Calculated properties

r²SCAN predicts that tetragonal VHfSi in No. 139 (remark: the magnetic order is undecided) has a net magnetization of 0.00 μ_B/atom.